| Compound | Case | Method | Remark | Quadrupole coupling C_Q of ⁶⁷Zn [MHz] |
|---|---|---|---|---|
| a-InGaZnO4 at a low density of 5.24 g/cm³ | Zn atom (bonded to 4 O; 3.70 Å from the defect) at interstitial H (charge -1; as a hydroxyl; nearest metals In at 2.6 Å, Zn at 2.6 Å, Ga at 3.0 Å, Ga at 3.0 Å and Ga at 3.1 Å) | HSE06 on r2SCAN geometries | such values missed their lab check; a learned potential made the glass; metals trap two of the electrons, and in HSE06 such forms are almost never as stable as charge +1 | 25.7 |